First-principles data

SiPN3 [P21, #4] by hybrid DFT (HSE06) => calculated bandgap 5.80 eV
Ta3MnS6 [P6322, #182] by r2SCAN+rVV10 => enthalpy of formation -1.29 eV per atom
zircon-type CeSiO4 by BSE on r2SCAN => O K-edge linear dichroism 0.57 Mb, BSE core-exciton binding energy of the first O K-edge peak 1.2 eV
SnAu4O4 [P42/n, #86] by DFT (r2SCAN) => mass density 10.47 g/cc, E_compound − E_competing phases 295 meV atom⁻¹, E_coh per atom 3.53 eV per atom
Sc2SiTe [R-3m] by r2SCAN+rVV10 => phonon mean-free-path at a normalised accumulated thermal conductivity of 0.5 at 300 K (Peierls–Boltzmann equation, r²SCAN) 37.3 nm, τ_4ph⁻¹/τ_tot⁻¹ for heat-carrying modes (r2SCAN-BTE, T = 300 K) 6.8 %
Mg3ZnTe4 [P-43m], temperature: 900, bands: hse06, carriers: holes, doping: 19 by AMSET without the carriers' screening of phonons (r2SCAN's bands fitted to HSE06's, without spin-orbit coupling) => μ_p at 900 K from AMSET 6 cm2/V·s, AMSET hole mobility along the second-best axis at 900 K 6 cm2/V·s, POP share of the total hole scattering rate at 900 K (pure crystal) 87 %, Fröhlich scattering rate for holes in the pristine material at 900 K 303.1 per ps, μ_p from AMSET at 900 K and 10¹⁹ holes/cm³ 5 cm2/V·s, hole conductivity σ_p from AMSET (10¹⁹ holes/cm³, 900 K) 8 S/cm
Cu3Au-type Ir3V by the Boltzmann equation for a metal (on r2SCAN's electron-phonon coupling, with PBEsol's spin-orbit correction) => electron mean free path λ at 300 K (r2SCAN, with any SOC correction) 9.7 nm, intrinsic (phonon-limited) resistivity ρ_e-ph at T = 300 K (r²SCAN plus SOC correction, if any) 12.78 μΩ-cm, r2SCAN resistivity of a square wire of width 8 nm at 300 K, including any spin-orbit correction 27.1 μΩ-cm, τ_Drude (300 K, r2SCAN, SOC-corrected where applicable) 13.7 fs, resistivity anisotropy ρ_max/ρ_min (r2SCAN, with any spin-orbit correction) 1.00, minimum over directions of the phonon-limited resistivity ρ at 300 K (r2SCAN, with SOC correction if any) 12.78 μΩ-cm
Fe2K4O5 [P21/c, #14], gap: HSE06, wavelength: 248, period: 100, width: 30, height: 150 by Meep, on r2SCAN with the gap of HSE06 => WGP ER (λ = 248 nm) 15.8 dB, transmission of the wire grid at 248 nm 55 %
SnCu2Se2S [Cc, #9], temperature: 300 by Boltzmann equation in the hybrid HSE06 => average lattice thermal conductivity at 300 K from the Boltzmann transport equation (HSE06) 2.43 W/(m K), HSE06 Boltzmann-transport lattice thermal conductivity κ_l along the poorest-conducting direction at 300 K 2.36 W/(m K), max-to-min anisotropy ratio of the phonon thermal conductivity at 300 K from HSE06 BTE calculations 1.08, average phonon linewidth-to-frequency ratio at 300 K from the Boltzmann transport equation with HSE06 5.54 %, ratio of coherences' conductivity κ_C to total lattice thermal conductivity at 300 K (Boltzmann equation, HSE06) 6.84 %
RuLiO2 [C2/m, #12] by Meep, on r2SCAN with the gap of HSE06 => WGP ER (λ = 248 nm) 6.3 dB, transmission of the wire grid at 248 nm 76 %
Ti5Al2CN2 [R-3m] by DFT (r2SCAN) => phonon mean-free-path at a normalised accumulated thermal conductivity of 0.5 at 300 K (Peierls–Boltzmann equation, r²SCAN) 44.4 nm, τ_4ph⁻¹/τ_tot⁻¹ for heat-carrying modes (r2SCAN-BTE, T = 300 K) 10.0 %
CaCoN [P42/mmc], (100) surface by DFT (r2SCAN) => surface energy 1.55 J m-2
Cu3NaAs2 [C2/m, #12] by r2SCAN+rVV10 => mass density 6.14 g/cc, E_compound − E_competing phases 18 meV atom⁻¹, E_coh per atom 3.48 eV per atom, DOS(E_F) 0.24 per eV per atom
TiSn9O20 [C2/m] by Boltzmann equation in r2SCAN => κ_L,max/κ_L,min at 300 K (r2SCAN, BTE) 1.40, worst-direction phonon thermal conductivity k_ph at 300 K (Boltzmann transport, r2SCAN) 20.02 W/(m K), average relative linewidth ⟨Γ/ω⟩ at 300 K from the r2SCAN phonon Boltzmann equation 0.97 %, Tr(κ_L)/3 at 300 K from DFT (r2SCAN) and the Boltzmann transport equation 23.84 W/(m K), average lattice thermal conductivity at 300 K for a grain size of 20 nm (r2SCAN) 7.26 W/(m K)
Sn2Ir2Ce [P4/nmm, #129] by DFT (r2SCAN) => enthalpy of formation -0.63 eV per atom
MgN6 [Fddd, #70] by r2SCAN with independent particles and HSE06's gap, at long wavelengths => static birefringence Δn (IPA) 0.582, static refractive index in the independent-particle approximation 1.59